HgZn₂SeTe₂ (#44), uniaxially strained by +0.5% along [010]
functional: Stillinger-Weber (force field)
remark: without LO-TO splitting
highest zone-center phonon: 301 cm⁻¹